First-principles data

With DFT-r2SCAN, we obtain for Pd₂Te₃ (No. 166) a mean density of states in a window of roughly ±0.2 eV centred on EF of 0.376 states/eV per atom.
Calculations on ordered PdIn₀.₅Al₀.₅ (No. 123) with MVS yield a mean density of states in a window of roughly ±0.2 eV centred on EF of 0.315 states/eV per atom.
Calculations on the (100) surface of RhAs (Pnma) (5.6 Å film) with DFT (LDA) yield a mean density of states in a window of roughly ±0.2 eV centred on EF of 0.842 states/eV per atom.
With DFT-r2SCAN, we obtain for Au2Ag6Sb (Immm) a mean density of states in a window of roughly ±0.2 eV centred on EF of 0.239 states/eV per atom.
With HISS, we obtain for the (001) surface of HfPdAu2 (Pmmn) (20.0 Å film) a mean density of states in a window of roughly ±0.2 eV centred on EF of 0.337 states/eV per atom.
Calculations on Ta₂PdAl₃(10-10) surface (No. 194) (d_slab = 13.4 Å) with DFT-PBEsol yield a mean density of states in a window of roughly ±0.2 eV centred on EF of 0.599 states/eV per atom.
With DFT-PBEsol, we obtain for Ag₈P(110) surface (No. 139) (d_slab = 12.1 Å) a mean density of states in a window of roughly ±0.2 eV centred on EF of 0.316 states/eV per atom.
Calculations on trichromium dicarbide(110) surface (No. 63) (d_slab = 5.3 Å) with DFT-r2SCAN yield a mean density of states in a window of roughly ±0.2 eV centred on EF of 0.713 states/eV per atom.